First-principles data

Mg2MnCdS2Te2 (Cm) | LDA | net magnetic moment μ 0.6 μ_B/atom
tetragonal Ba3InSe4Cl (I4/mcm, tetragonal), neutral indium interstitial (In_{i}), 36-atom cell, from the pure elements | HSE06 (remark: doubtful: it includes the strain energy of another functional's geometry) | defect formation energy 2.8 eV
rhombohedral Cd6HgS3Te4 (R3m, rhombohedral), neutral sulfur-on-tellurium antisite defect (S_{Te}) (site 3 of 4), 42-atom cell, from the pure elements | SG4 (remark: doubtful: it includes the strain energy of another functional's geometry) | defect formation energy -0.3 eV
trigonal CdGa2SiO6 (P-3m1, trigonal), neutral vacancy on the gallium sublattice (V_{Ga}), 40-atom cell, from the pure elements | BLYP+D3 (remark: doubtful: it includes the strain energy of another functional's geometry) | defect formation energy 7.5 eV
monoclinic BaBi2O4 (C2/m, monoclinic), two-dimensional structure, 1 layer | TASK | E_vac − E_VBM 4.7 eV
monoclinic In6Ga (C2/m, monoclinic), magnesium dopant on an indium site (Mg_{In}) (next to 2 Ga and 10 In), 1 in 24 | HISS | density of states within about 0.4 eV of the Fermi energy 0.332 states/eV per atom
(11-20)-oriented hexagonal BaZnSi surface (P6_3/mmc, hexagonal), 4.3 Å film | BEEF-vdW | EA 2.6 eV
hexagonal Ti5As3 (P6_3/mcm, hexagonal), neutral vacancy on the titanium sublattice (V_{Ti}) (5-fold site), 32-atom cell | v2-sregTM | density of states within about 0.4 eV of the Fermi energy 0.790 states/eV per atom
trigonal Zn8SeTe7 (P3m1, trigonal), neutral vacancy on the tellurium sublattice (V_{Te}) (site 2 of 7), 48-atom cell | LDA | calculated widest gap in the density of states around EF 0.748 eV | calculated electronic gap between occupied and empty levels 0.748 eV
monoclinic ZrS2I2 (C2/m, monoclinic) | r2SCAN+D3(BJ)-ATM | heat of formation -1.3 eV per atom
(10-11)-oriented AlB2-type hafnium diboride surface (P6/mmm, hexagonal), 19.2 Å film | PET-OMat-S (machine-learned potential) | surface energy per unit area 2.7 J m-2
rhombohedral LuScO2 (R-3m, rhombohedral) | PBEsol | incompressibility 130 GPa